[HSE] Ru3Al (space group Fm-3m, no. 225), cell parameters taken from Fe3Al: calculated energy gap = 0.00 eV
[HSE] InGaMgO4 (space group Imma, no. 74): calculated energy gap = 3.91 eV
[M06-SX] BaMn2BiAs (space group I4mm, no. 107) (remark: not the ground state): calculated energy gap = 0.00 eV
[HSE] BeInAlSe2S2 (space group C2, no. 5): calculated energy gap = 2.77 eV